Q: What does r2SCAN+U give for tetragonal FeCrTeO₆ (#113)?
A: The heat of formation is -1.71 eV per atom.

Q: What does r2SCAN+U give for rhombohedral Mn₁₅AlO₂₄ (#148)?
A: The heat of formation is -2.10 eV per atom.